HSE06+D3(BJ) predicts that W₂S₂TeSe [Imm2, orthorhombic] (remark: doubtful: it includes the strain energy of another functional's geometry) has an energy relative to the composition-weighted average of WSSe and WSTe in their P6̄m2 forms of 0.449 meV/atom.